DFT results

- the reaction WF6* + SiH3* → WF5* + SiH3F* on Si-terminated tetragonal WSi2(112): harmonic transition-state theory on r²SCAN+rVV10//rev-vdW-DF2 (remark: the same calculation in rev-vdW-DF2 missed its lab check on barriers; only an estimate, as no saddle converged) log10 of the site-normalized forward rate constant in s⁻¹ at unit coverages, 200 °C 4.7, log10 of the site-normalized forward rate constant in s⁻¹ at unit coverages, 300 °C 5.8, log10 of the site-normalized forward rate constant in s⁻¹ at unit coverages, 400 °C 6.6, log10 of the site-normalized backward rate constant in s⁻¹ at unit coverages, 300 °C 7.3
- elementary step CH3CH(CH3)OH* → CH3CH(CH3)O* + H* on F-covered Ir(111) with 11.6 preadsorbed F atoms per nm², supercell area of 1.03 nm²: harmonic transition-state theory on optB88-vdW//rev-vdW-DF2 (remark: the same calculation in rev-vdW-DF2 missed its lab check on clean surfaces' barriers; may be too fast, as any rise to the separated fragments isn't counted) base-10 logarithm of the forward reaction rate constant in s⁻¹ at 200 °C -0.5, base-10 logarithm of the forward reaction rate constant in s⁻¹ at 300 °C 1.8, base-10 logarithm of the forward reaction rate constant in s⁻¹ at 400 °C 3.5